Relaxed structures from a DFT study of perovskite SrHfO3 with 1 Bi for Sr and 1 K for Sr in 8 formula units; lowest arrangement found, stress-free

They can include metastable forms, forms that only their symmetry keeps from distorting, and reference structures, such as a clean host or a free molecule. Many lattices were held, and may come from another functional. Learned potentials proposed many of the starting structures, and made any amorphous part.

A crystal, started in the perovskite structure (1 Bi, 8 Hf, 1 K, 24 O and 6 Sr atoms), loosely relaxed in PBEsol with the lattice free:
40
Lattice="8.1595 0.0048 0.0002 0.0048 8.1491 -0.0385 0.0002 -0.0385 8.1416" pbc="T T T"
Sr 0.051 7.973 0.07
O 4.102 1.568 1.624
O 2.415 4.021 1.734
O 5.795 4.025 1.695
O 0.022 5.945 1.703
Hf 2.038 1.999 1.942
Hf 2.078 6.077 1.941
Hf 6.167 2.016 1.987
Hf 6.142 6.075 1.969
O 0.011 2.271 2.242
O 1.79 8.11 2.228
O 4.107 6.271 2.339
O 6.396 8.117 2.282
Sr 4.076 0.087 3.899
Sr 4.057 4.165 3.871
O 2.437 2.219 3.978
O 5.726 2.25 3.992
O 1.767 5.796 3.98
O 6.455 5.769 3.998
Sr 0.056 7.922 4.023
Sr 0.08 3.997 4.094
O 0.003 1.811 5.635
O 2.309 8.099 5.658
O 5.815 8.106 5.717
O 4.107 5.784 5.784
Hf 2.033 1.977 6.026
Hf 6.166 2.011 5.987
Hf 2.077 6.079 6.02
Hf 6.141 6.066 6.011
O 1.911 4.01 6.182
O 0.018 6.393 6.223
O 6.271 4.014 6.294
O 4.096 2.083 6.505
Bi 4.274 0.224 7.904
Sr 4.088 4.195 7.96
O 6.287 1.482 8.062
O 1.782 1.613 8.054
K 0.052 3.951 8.109
O 2.362 6.314 8.054
O 5.831 6.423 8.069

A crystal, started in the perovskite structure (BiHf8KSr6O24), loosely relaxed in PBEsol with the lattice free:
{"group": "Pm", "cell": {"a": 8.122, "b": 8.158, "c": 8.183, "beta": 90.25}, "sites": [["Bi", "1b", 0.5234, 0.5, 0.971], ["Hf", "2c", 0.2489, 0.2477, 0.749], ["Hf", "2c", 0.2541, 0.2527, 0.2475], ["Hf", "2c", 0.7502, 0.2498, 0.2561], ["Hf", "2c", 0.755, 0.2428, 0.7479], ["K", "1b", 0.9973, 0.5, 0.508], ["O", "1a", 0.2001, 0, 0.7292], ["O", "1a", 0.2683, 0, 0.2794], ["O", "1a", 0.7158, 0, 0.2179], ["O", "1a", 0.7815, 0, 0.808], ["O", "1b", 0.2275, 0.5, 0.2164], ["O", "1b", 0.309, 0.5, 0.7709], ["O", "1b", 0.6895, 0.5, 0.7396], ["O", "1b", 0.7741, 0.5, 0.2734], ["O", "2c", 0.2259, 0.2682, 0.5014], ["O", "2c", 0.2853, 0.2151, 0.9997], ["O", "2c", 0.5013, 0.2715, 0.2968], ["O", "2c", 0.5017, 0.2038, 0.7254], ["O", "2c", 0.7065, 0.2917, 0.0023], ["O", "2c", 0.7824, 0.2081, 0.5047], ["O", "2c", 0.9993, 0.2883, 0.7954], ["O", "2c", 0.9993, 0.2209, 0.2149], ["Sr", "1a", 0.0206, 0, 0.4763], ["Sr", "1a", 0.0247, 0, 0.9987], ["Sr", "1a", 0.503, 0, 0.486], ["Sr", "1a", 0.5094, 0, 0.9855], ["Sr", "1b", 0.4813, 0.5, 0.5015], ["Sr", "1b", 0.9884, 0.5, 0.0198]]}

A crystal, started in the perovskite structure (BiHf8KSr6O24), relaxed in PBEsol with the lattice free:
{"group": "Pm", "cell": {"a": 8.147, "b": 8.121, "c": 8.158, "beta": 90.49}, "sites": [["Bi", "1b", 0.9842, 0.5, 0.0405], ["Hf", "2c", 0.25, 0.2502, 0.7521], ["Hf", "2c", 0.2544, 0.2495, 0.2521], ["Hf", "2c", 0.7477, 0.2475, 0.2537], ["Hf", "2c", 0.754, 0.25, 0.7513], ["K", "1a", 0.5083, 0, 0.4958], ["O", "1a", 0.2032, 0, 0.2226], ["O", "1a", 0.2759, 0, 0.8043], ["O", "1a", 0.7215, 0, 0.7379], ["O", "1a", 0.7941, 0, 0.2869], ["O", "1b", 0.2304, 0.5, 0.7084], ["O", "1b", 0.3026, 0.5, 0.2783], ["O", "1b", 0.7264, 0.5, 0.1993], ["O", "1b", 0.8049, 0.5, 0.7904], ["O", "2c", 0.001, 0.3049, 0.2706], ["O", "2c", 0.0021, 0.2109, 0.7162], ["O", "2c", 0.2076, 0.2986, 0.0009], ["O", "2c", 0.2681, 0.2216, 0.5], ["O", "2c", 0.5011, 0.2183, 0.2063], ["O", "2c", 0.5023, 0.2854, 0.7829], ["O", "2c", 0.7268, 0.297, 0.5009], ["O", "2c", 0.7875, 0.2176, 0.0025], ["Sr", "1a", 0.0067, 0, 0.9841], ["Sr", "1a", 0.0221, 0, 0.4949], ["Sr", "1a", 0.5234, 0, 0.9851], ["Sr", "1b", 0.4835, 0.5, 0.011], ["Sr", "1b", 0.4882, 0.5, 0.5221], ["Sr", "1b", 0.9904, 0.5, 0.5147]]}

A crystal, started in the perovskite structure (BiHf8KSr6O24), relaxed in r2SCAN+rVV10 with the lattice free:
{"group": "Pm", "cell": {"a": 8.165, "b": 8.119, "c": 8.166, "beta": 90.21}, "sites": [["Bi", "1b", 0.9924, 0.5, 0.0429], ["Hf", "2c", 0.2502, 0.2503, 0.7521], ["Hf", "2c", 0.2555, 0.2487, 0.253], ["Hf", "2c", 0.7475, 0.2475, 0.2527], ["Hf", "2c", 0.7536, 0.2503, 0.7514], ["K", "1a", 0.5082, 0, 0.4971], ["O", "1a", 0.2033, 0, 0.2221], ["O", "1a", 0.2734, 0, 0.8039], ["O", "1a", 0.7253, 0, 0.7336], ["O", "1a", 0.797, 0, 0.2846], ["O", "1b", 0.2324, 0.5, 0.7088], ["O", "1b", 0.3008, 0.5, 0.2794], ["O", "1b", 0.725, 0.5, 0.2023], ["O", "1b", 0.7958, 0.5, 0.7879], ["O", "2c", 0.0014, 0.3073, 0.2646], ["O", "2c", 0.0021, 0.2149, 0.7205], ["O", "2c", 0.2117, 0.3002, 0.0017], ["O", "2c", 0.2643, 0.221, 0.5001], ["O", "2c", 0.5011, 0.2175, 0.2105], ["O", "2c", 0.5016, 0.2821, 0.7805], ["O", "2c", 0.7302, 0.294, 0.5], ["O", "2c", 0.7816, 0.2155, 0.002], ["Sr", "1a", 0.0041, 0, 0.9864], ["Sr", "1a", 0.0171, 0, 0.4994], ["Sr", "1a", 0.5225, 0, 0.9847], ["Sr", "1b", 0.4875, 0.5, 0.0084], ["Sr", "1b", 0.492, 0.5, 0.52], ["Sr", "1b", 0.9923, 0.5, 0.5148]]}

A crystal, started in the perovskite structure (BiHf8KSr6O24), relaxed in LDA with the lattice free:
{"group": "Pm", "cell": {"a": 8.074, "b": 8.053, "c": 8.088, "beta": 90.56}, "sites": [["Bi", "1b", 0.9835, 0.5, 0.0375], ["Hf", "2c", 0.2504, 0.2497, 0.752], ["Hf", "2c", 0.2538, 0.2494, 0.2521], ["Hf", "2c", 0.7476, 0.248, 0.2541], ["Hf", "2c", 0.7539, 0.2499, 0.7509], ["K", "1a", 0.5096, 0, 0.4936], ["O", "1a", 0.2021, 0, 0.2218], ["O", "1a", 0.2775, 0, 0.8072], ["O", "1a", 0.7193, 0, 0.7376], ["O", "1a", 0.7924, 0, 0.2881], ["O", "1b", 0.2289, 0.5, 0.7079], ["O", "1b", 0.3027, 0.5, 0.2791], ["O", "1b", 0.7256, 0.5, 0.1984], ["O", "1b", 0.8099, 0.5, 0.7907], ["O", "2c", 0.0008, 0.3033, 0.2743], ["O", "2c", 0.0022, 0.2087, 0.7143], ["O", "2c", 0.2049, 0.2997, 0.0008], ["O", "2c", 0.2714, 0.22, 0.5004], ["O", "2c", 0.5007, 0.2183, 0.2035], ["O", "2c", 0.5026, 0.2875, 0.7849], ["O", "2c", 0.7246, 0.2991, 0.5013], ["O", "2c", 0.7901, 0.2177, 0.0025], ["Sr", "1a", 0.0076, 0, 0.9826], ["Sr", "1a", 0.0231, 0, 0.4921], ["Sr", "1a", 0.5253, 0, 0.9856], ["Sr", "1b", 0.4815, 0.5, 0.0127], ["Sr", "1b", 0.4866, 0.5, 0.5231], ["Sr", "1b", 0.9892, 0.5, 0.5149]]}
